{"formula": "monoclinic ZrO2", "case": "complex of a Nb dopant on a Zr site and a N dopant on an O site, charge -1, spin 1/2, on the O site with 4 Zr at a mean 2.21 Å, about C1 symmetry, nucleus: Zr with 6 O at 2.07 to 2.31 Å and 1 N at 2.19 Å, 3.34 Å from the atom with the most spin", "xc": "r2SCAN on HSE06 geometries", "remark": "hardly checked against measurements for such a metal; the isotropic part is numerically unsure by about 3 MHz; the isotropic part lacks core polarization; in a test radical the isotropic part was over 25% off the all-electron value", "isotropic ⁹¹Zr hyperfine coupling a [MHz]": -2.71}